DFT results

DFT-PBEsol predicts that wolfram (Pm-3n, no. 223) (A15 structure, uniaxial tension along [110], all other stress components relaxed) (remark: not checked against measurements; in r2SCAN an instability sets in before the peak) has an engineering tensile strain at the peak stress of 20 %. DFT (r2SCAN) predicts that cadmium(II) selenide (P6_3mc, no. 186) (WZ, [2-1-10] tension, other σij = 0) (remark: not checked against measurements) has an engineering tensile strain at the peak stress of 22 %. RPBE predicts that RuO2 (P42/mnm) (rutile-type structure, in tension along [001], other stresses relaxed) (remark: not checked against measurements; in r2SCAN an instability sets in before the peak) has an engineering tensile strain at the peak stress of 18.9 %. RPBE predicts that beryllium telluride (F-43m, no. 216) (under uniaxial tension along [100], all other stress components relaxed) (remark: not checked against measurements; in r2SCAN an instability sets in before the peak) has an engineering tensile strain at the peak stress of 45 %. DFT (r2SCAN) gives aluminium antimonide (F-43m, no. 216) (under uniaxial tension along [110], all other stress components relaxed) (remark: not checked against measurements) an engineering tensile strain at the peak stress of 25 %. DFT (r2SCAN) predicts that carborundum (F-43m, no. 216) (under uniaxial tension along [210], all other stress components relaxed) (remark: not checked against measurements) has an engineering tensile strain at the peak stress of 27.5 %.